Crystal, Space group, Case, Method, Remark, Result
tetragonal Sc2MoSi2(100) surface, "P4/mbm, #127", 10.0 Å slab, LDA, doubtful: it includes the strain energy of another functional's geometry, E_surf 2.51 J/m²
orthorhombic ordered In0.125Ga0.875Sb, "Pmm2, #25", "neutral Va_Sb (site 2 of 6), supercell size: 32 atoms, reference: pure elements", PBEsol, -, energy of formation 2.20 eV
InAlP2, Cm, -, PBEsol, -, mean atomic volume 22.8 Å³/atom
orthorhombic Mg2InBi(100) surface, "Pmmn, #59", 10.6 Å slab, r2SCAN+D4+SOC, "doubtful: the cells may differ in a second way, such as a distortion that only some of them made, so their differences needn't come from the stated change", WF 3.68 eV
SnGeIn4Te8, C2/m, "sheet, 1 layer", HSE06, "doubtful: the cells may differ in a second way, such as a distortion that only some of them made, so their differences needn't come from the stated change", calculated band gap Eg 0.00 eV
monoclinic GaAl2Sb3(010) surface, "Cc, #9", 13.0 Å slab, PBEsol, -, IP 4.74 eV
cubic ScMnRh2, "Fm-3m, #225", -, SevenNet-l3i5 (machine-learned potential), without LO-TO splitting, top zone-centre optical mode 197 cm-1
hexagonal SrLa2Cu6(10-10) surface, "P6/mmm, #191", 19.1 Å slab, PBEsol, -, E_surf 1.27 J/m²